Calculated properties

Compound; Space group; Functional; Remark; Magnetic moment per atom [Bohr magnetons per atom]
cubic Tl₂GeBr₆; No. 225; r2SCAN+rVV10; -; 0.00
tetragonal Mn₂Mg₃LiH₁₂; No. 115; r2SCAN; -; 0.17
rhombohedral NCl₅; No. 160; r2SCAN+D3; -; 0.00
tetragonal CoMn₂Ge₂; No. 139; r2SCAN; -; 0.00
orthorhombic Cs₂GeI₂Br₄; No. 65; HSEsol; -; 0.00
PbFe2Se4; I422; r2SCAN+rVV10; -; 0.00
monoclinic Cr₂CsF₆; No. 12; r2SCAN+U; -; 0.78
orthorhombic Rh₅La₃B₃; No. 25; r2SCAN; -; 0.00
hexagonal FeTlO₃; No. 194; r2SCAN+rVV10; -; 0.00
BiCuS2; Pnma; r2SCAN+D4; -; 0.00
trigonal Sn₂Ti₉B₄S₅; No. 156; PBE; -; 0.00
cubic CdPt₄Gd; No. 216; r2SCAN; the magnetic order is undecided; 0.00